DFT results

Crystal; Symmetry; System; Theory; Remark; Result
diamond-cubic Ge; -; Rh_Ge center; r²SCAN; -; "shortest Rh–Ge separation, defect charge +1 2.40 Å; off-center distance of the Rh dopant, charge state +1 0.08 Å; shortest Rh–Ge separation, defect charge 0 2.37 Å; off-center distance of the Rh dopant, charge state 0 0.05 Å; shortest Rh–Ge separation, defect charge -1 2.32 Å; off-center distance of the Rh dopant, charge state -1 0.26 Å"
α-GeTe; R3m; Rh_Ge center; HSE; this charge state isn't settled; "shortest Rh–Ge separation, defect charge -3 2.42 Å; off-center distance of the Rh dopant, charge state -3 2.93 Å"